DFT results

Compound & Space group & Case & Functional & Remark & Relative energy ΔE with respect to the most favorable terrace site [eV] \\
\hline
Cu & Fm-3m & Cl atom adsorption on the (111) surface, Cl in a mid-terrace hcp site on unreconstructed vicinal (332), coordinated to 3 terrace Cu, close-packed B-type steps (triangular microfacet), terrace width 11.7 Å, one Cl per 7.6 Å of step & r²SCAN+rVV10 on rescaled PBEsol geometries & not checked against measurements & 0.01 \\